Calculated properties

* Ti4Ni9Ga3 (space group Pm-3m): DFT-PBE compression modulus 171 GPa
* RbBr3 (space group Pnma): r2SCAN+rVV10 compression modulus 14 GPa
* Ni2PdO6 (space group P-31m, no. 162): r2SCAN+rVV10 compression modulus 83 GPa
* Nb2FeCoB2 (space group Pmc2_1, no. 26): DFT-r2SCAN compression modulus 258 GPa